Simulation summary

formula; symmetry; functional; remark; energy of mixing from ZrNbGa and ZrNbAl in the I4/mmm structure [meV/atom]
AlGaNb₂Zr₂; Cmcm; r²SCAN; doubtful: the cell and its end members may not have kept one structure; 1.883
AlGa₃Nb₄Zr₄; Amm2; r²SCAN; doubtful: the cell and its end members may not have kept one structure; 0.779